First-principles data

OFR2 predicts that Mg₂CdZn₂Se₅ (I4̄m2) has an E_f of -0.95 eV/atom.

r²SCAN predicts that SrZrAu2 (P4/mmm) (on the lattice of SrZrPd2) has a lowest Γ-point phonon frequency excluding acoustic modes (imaginary reported as negative) of 70.91 cm⁻¹.

r²SCAN gives Cs₂K₂SSe (R3m) a volume of 42.5 Å3/atom.

HSE predicts that ZrPdSi₂ (R3̄m) has a bulk modulus B of 153 GPa.

WC predicts that Y2CuSn (P4/mmm) has a density of states within about 0.2 eV of the Fermi energy of 0.913 states/eV per atom and an average band velocity magnitude at E_F of 2.885 10⁵ m/s.

rVV10 gives TaF₄ (I4/mmm) (ε_biax = -3% in the (001) plane) a volume of 12.4 Å3/atom.

HSE predicts that Na₂CaGeCl₆ (R3) (at a pressure of 1 GPa) has a calculated smallest direct gap of 5.065 eV.

HSE predicts that In₄NP₂As (R3m) (at a pressure of 6 GPa) has a density of states within about 0.2 eV of the Fermi energy of 0.041 states/eV per atom.

r²SCAN predicts that Al₆P₃AsSb₂ (P3m1) (under uniaxial strain of +0.5% in the [0001] direction) has a volume of 23.8 Å3/atom.

HSE predicts that Fr₂PI₃Br₂ (Cm) has a volume of 48.7 Å3/atom.

GGA-PBEsol gives NaLiZnSiSe4 (Pc) (remark: doubtful) a m_h* (harmonic average over directions) of 1.371 m_0.

r²SCAN+rVV10 gives Ta₂NbSe₆H₃ (Cm) (remark: doubtful: it includes the strain energy of another functional's geometry) an E_f of -0.84 eV/atom.

BEEF-vdW gives MgZr2Al (P4/mmm) a density of states within about 0.2 eV of the Fermi energy of 0.749 states/eV per atom, an average band velocity magnitude at E_F of 3.225 10⁵ m/s, a shear modulus (VRH average) of 41.36 GPa, a Young's modulus (Voigt–Reuss–Hill average) of 105.7 GPa, an elastic stiffness constant C11 of 124.5 GPa and an elastic stiffness constant C12 of 69.68 GPa.

HSE gives BaCaNi₂Si₂ (P4mm) a volume of 23.1 Å3/atom.

r²SCAN gives Y2AlSi2 (Immm) (+1% biaxial strain in the (001) plane, other dimensions held) a mean nearest-neighbour (NN) spacing of 2.705 Å, a shortest Si–neighbor distance in the first coordination shell of 2.419 Å and a first-shell Si bond distance (max.) of 2.654 Å.

HSE gives Ta₂Si (P4/nmm) a density of states within about 0.2 eV of the Fermi energy of 0.357 states/eV per atom.

HSE predicts that SrGeSSe (P4/mmm) has an electron effective mass of 0.18 m_0.

r²SCAN gives K₂HfF₄BrCl (Cm) a unit-cell parameter a of 12.52 Å, a cell length b of 6.067 Å, a cell parameter along the c axis of 5.131 Å, a density ρ of 3.824 g/cm^3, a mean nearest-neighbour (NN) spacing of 2.278 Å and a conventional unit cell angle β of 93.45 degrees.

GGA-PBEsol predicts that K6Ag2IBr3 (C2) has a static dielectric constant κ of 6.4.

GGA-PBEsol gives SnSSe (I4₁md) (under uniaxial strain of +0.5% in the [110] direction) a volume of 24.8 Å3/atom.

GGA-PBEsol gives CuAg (P-3m1) a bulk modulus B of 134 GPa.

HSE gives MgGa₂GeO₆ (R3) (remark: doubtful: it includes the strain energy of another functional's geometry) an E_f of -2.10 eV/atom.

SevenNet-0 (machine-learned potential) gives GaAl₂N₃ (P3̄m1) a volume of 8.7 Å3/atom.

SOGGA11 predicts that Ti2InS (R3m) has a density of states within about 0.2 eV of the Fermi energy of 0.866 states/eV per atom and an average band velocity magnitude at E_F of 2.399 10⁵ m/s.